Simulation summary

With SevenNet-0+D3(BJ) (machine-learned potential), we obtain for monoclinic Ga2SSeTe (space group No. 8) (remark: without LO-TO splitting) a highest optical phonon frequency at Γ of 292 cm^-1.
With EAM (force field), we obtain for monoclinic Pd3AuCu (space group No. 15) a bulk modulus K of 172 GPa.
Calculations on the (11-20) face of trigonal YScPd2Ga2 (space group No. 164) (6.6 Å thick film) with WC yield a work function of 3.67 eV.
Calculations on Co6Ge2Si (space group P-62m) with PET-OMat-S (machine-learned potential) yield a volume of 11.5 Å3/atom.